First-principles data

crystal	symmetry	case	method	cell volume per atom [Å³ per atom]
tetragonal ordered Hf₀.₅Zr₀.₅O₂	P4̄m2	-1.2% biaxial strain in the (001) plane	rev-vdW-DF2	11.0
tetragonal BaEuCu₂Se₂F₂	P4mm	-	SevenNet-l3i5 (machine-learned potential)	19.6
In7PAs6	R3m	-	MACE-MPA-0 (machine-learned potential)	29.2
trigonal La₂Y₃LuO₉	P3m1	-1.6% biaxial strain in the (10-10) plane	SevenNet-l3i5 (machine-learned potential)	14.5